Compound; Symmetry; Case; Method; Average distance from each atom to its closest neighbor [Å]; Mean bond length between the Hf site and its 6 nearest neighbours [Å]
GeHfS6Zr; P3m1, trigonal; using the ZrTiGeS6 cell parameters; r2SCAN+rVV10; 2.492; 2.513